Calculated properties

carborundum in #156; DFT (PBEsol) (remark: doubtful: it includes the strain energy of another functional's geometry); relative energy vs. the P63mc polymorph: 1.00 meV atom⁻¹